Task: estimate the r²SCAN+rVV10 result for P-3m1 Mg(OH)2(0001) on Fm-3m Ir(111) (remark: carriers leaked into the film; an idealized interface; this method failed its lab check).
Answer: static (relaxed-ion) inverse interfacial capacitance -3.4 m²/F and ΔEOT (relaxed ions) -1.2 Å

Task: estimate the r²SCAN result for the crystalline V–Al2O3 interface, with 2 O/nm² at the interface (remark: a learned potential made the glass; this method failed its lab check).
Answer: Φm,eff 3.817 eV

Q: What does r²SCAN give for crystalline MoN on amorphous HfSiO4 with 7 O/nm² between them (remark: a learned potential made the glass)?
A: The vacuum WF of the gate electrode with the dielectric removed is 5.984 eV.

Q: What does r²SCAN+rVV10 with HSE06 band edges give for Fd-3m C(110) on Fddd Ag2SeO4(011)?
A: The ΔEv (C relative to Ag2SeO4) is 0.35 eV and the ΔEc (C relative to Ag2SeO4) is 3.62 eV.

Task: estimate the r²SCAN result for P in place of Si at the interface of β-Si3N4 on Si(111) (1.95×10¹⁴ per cm²) (remark: another sort of site lies lower; a nearly equal site gives another shift; energies inside the insulator are largely the cost of charging the slab; an idealized interface; this method failed its lab check).
Answer: substitutional impurity energy on the Si site in bulk β-Si3N4, relative to the main interface site 4.21 eV and substitutional impurity energy on the N site in bulk β-Si3N4, relative to the main interface site 2.34 eV

Q: What does r²SCAN+rVV10 give for a film of trigonal Mg(OH)2(0001) on 1L-MoS2 (remark: this method missed its lab check)?
A: The film material's bulk static relative permittivity normal to the interface is 4.10 and the bulk ε∞,zz of the film material (z along the film normal) is 2.56.

Q: What does r²SCAN+rVV10 with HSE06 band edges give for the Mg(10-10)/1L-GaSe junction (remark: this method failed a lab check: a barrier's change between two contacts, against spectra)?
A: The electron barrier height is 0.448 eV and the hole barrier height is 2.54 eV.

Task: estimate the r²SCAN+rVV10 with HSE06 band edges result for hexagonal Tb(0001) on a trigonal CuScS2(11-20) substrate (remark: this method failed a lab check: a barrier's change between two metals on one substrate; 4f levels left out).
Answer: electron barrier height 0.37 eV and hole barrier height 1.48 eV

Q: What does r²SCAN+rVV10 give for a film of tetragonal CuAl2(101) on monoclinic Ga2O3(100) (remark: this method failed a lab check: work of separation)?
A: The ideal work of separation is 0.89 J m⁻².

Q: What does r²SCAN+rVV10 give for a film of hexagonal Hf(10-11) on monoclinic Ga4GeO8(001)?
A: The d_min (film–substrate) is 2.05 Å and the interfacial dipole energy is -1.25 eV.

Task: estimate the r²SCAN result for Pb3Sc on amorphous Al2O3 (remark: a learned potential made the glass; this method failed a lab check: effective work function on HfO₂).
Answer: Φm,eff 3.763 eV

Q: What does r²SCAN+rVV10 with HSE06 band edges give for hexagonal TaB2(0001) on a tetragonal ZnSnP2(110) substrate (remark: this method failed a lab check: a barrier's change between two metals on one substrate)?
A: The electron barrier height is 0.91 eV and the hole barrier height is 0.80 eV.